Computed values

formula & space group & system & theory & remark & calculated energy gap E_g of the pristine crystal (no fault) [eV] \\
\hline
Si & Fd-3m & extrinsic stacking fault (ESF) on (111), image separation of 50 Å & r²SCAN & not checked against measurements & 0.774 \\
BAs & F-43m & extrinsic stacking fault (ESF) on (111), image separation of 53 Å & HSE06 on r²SCAN geometries & - & 1.827 \\